Computed values

potassium silver vanadium sulfide K₂AgVS₄ (C2/c, No. 15), neutral K-on-Ag antisite (K_Ag), pure-element reservoirs, 32-atom supercell
functional: HSE
energy of formation: -1.0 eV

intermetallic CaBi (P4/mmm, No. 123), neutral interstitial C (Cᵢ), Bi-rich case, periodic cell with 32 atoms
functional: r2SCAN+D3(BJ)-ATM+SOC
remark: doubtful: it includes the strain energy of another functional's geometry
energy of formation: 2.6 eV

MgS₂SeZn₂ (Cm, No. 8), neutral Mg vacancy (V_Mg), pure-element reservoirs, 36-atom supercell
functional: HSE
remark: doubtful: it includes the strain energy of another functional's geometry
energy of formation: 6.3 eV

intermetallic Y₅PdAl₄ (P4/mmm, No. 123), neutral interstitial C (Cᵢ), pure-element reservoirs, 40-atom supercell
functional: GGA-PBEsol
energy of formation: -0.3 eV

titanium antimonide Ti₃Sb (I4/mmm, No. 139), neutral Ti vacancy (V_Ti) (site 2 of 2), Ti-rich case, periodic cell with 36 atoms
functional: r²SCAN
energy of formation: 1.6 eV

intermetallic Ru₃Co₅ (Cmm2, No. 35), neutral Co vacancy (V_Co) (next to 8 Co and 4 Ru), Ru-rich case, periodic cell with 32 atoms
functional: GGA-PBEsol
energy of formation: 2.3 eV

B₂MnO₆Sr (R-3, No. 148), neutral B-on-Mn antisite (B_Mn), pure-element reservoirs, 40-atom supercell
functional: r2SCAN+rVV10
remark: doubtful: it includes the strain energy of another functional's geometry
energy of formation: 3.2 eV

Nb4VC2N3 (P3m1), neutral Nb vacancy (site 4 of 4), 40-atom cell, from the pure elements
functional: r2SCAN+D3(BJ)
energy of formation: 4.2 eV

francium potassium cadmium fluoride Fr₂KCdF₆ (I4/m, No. 87), neutral F vacancy (V_F) (site 1 of 2), pure-element reservoirs, 30-atom supercell
functional: r2SCAN+SOC
remark: doubtful: it includes the strain energy of another functional's geometry
energy of formation: 0.7 eV

intermetallic TiW₇ (Im-3m, No. 229), neutral W vacancy (V_W) (next to 8 W), W-rich case, periodic cell with 32 atoms
functional: MACE-MPA-0 (machine-learned potential)
energy of formation: 4.1 eV

ordered Hf₀.₅Zr₀.₅Sb₀.₅As₀.₅ (P6₃mc, No. 186), neutral Sb-on-As antisite (Sb_As), pure-element reservoirs, 32-atom supercell
functional: GGA-PBEsol
energy of formation: 1.6 eV

intermetallic CoNi₂CuAl₄ (P4mm, No. 99), neutral Ni vacancy (V_Ni) (site 2 of 2), pure-element reservoirs, 32-atom supercell
functional: r²SCAN
energy of formation: 1.2 eV

intermetallic Ti₂Pt₉In (P4/mmm, No. 123), neutral Pt vacancy (V_Pt) (site 3 of 4), pure-element reservoirs, 24-atom supercell
functional: GGA-PBEsol
energy of formation: 2.4 eV

Ga6N4PAs (P3m1), neutral N vacancy (site 2 of 4), 36-atom cell, from the pure elements
functional: PBEsol+D3(BJ)
remark: doubtful: it includes the strain energy of another functional's geometry
energy of formation: 3.3 eV

intermetallic V₆IrGa (Pm-3, No. 200), neutral Ga vacancy (Vac_Ga), pure-element reservoirs, 32-atom supercell
functional: r²SCAN
energy of formation: 4.2 eV

La2Ir4GaAs3 (P-4m2), neutral La vacancy, 30-atom cell, from the pure elements
functional: GGA-PBEsol
energy of formation: 4.5 eV